DFT results

## LuTaO₄(112) slab in I4₁/a, terminated by O over 2 O
r2SCAN results
outward shift δz of outer O atoms with respect to mid-slab: -0.10 Å

## β-Ga₂O₃ in C2/m, interstitial Ga (Gaᵢ)
HSE06 results
(3+/+) level relative to the valence band maximum: 3.57 eV
(3+/+) level's depth below the conduction band minimum: 0.62 eV

## MnS2 in Pnnm
r2SCAN results
shortest Mn–S bond length: 2.37 Å

## Y4Ge3 in I-43d, (100) surface, ending in half a plane of Ge over 2 Y
r2SCAN results
γ_surf: 1.38 J m-2

## monoclinic HfO2 in P21/c, S on O's site next to interstitial H
PBE0 results
remark: a level of S_O–H_i may be missing
(3+/+) level relative to the valence band maximum: 2.21 eV
(+/-) level relative to the valence band maximum: 4.44 eV

## ScIr₃B₂(101̄0) slab in P6/mmm, terminated by a half layer of ScIr over B
r2SCAN results
γ_surf: 2.31 J m-2

## CrN(101̄0) slab in P6₃/mmc, terminated by N over 2 Cr
r2SCAN results
electron work function: 4.57 eV

## TiO2(B) in C2/m, Al on Ti's site, site 4i at 0.19 0 0.78
DD-RSH-CAM results
(0/-) level relative to the valence band maximum: 2.16 eV
(0/-) level's depth below the conduction band minimum: 3.32 eV